Computed values

Within PBEsol, the band of the rock of CH3 bonded to Si (the lower in wavenumber of 2 such; one mode per cell) at the reacting site after the step O-H* + SiMe2(NMe2)2 → O-SiMe2(NMe2)* + HNMe2 on α-cristobalite SiO2(101) with 4.9 single silanols per nm² (1.6 nm² cell) (remark: not checked against measurements; the product may have lower forms) is found to have an IR intensity per cell from the dynamic dipole normal to the surface of 1.8 km/mol.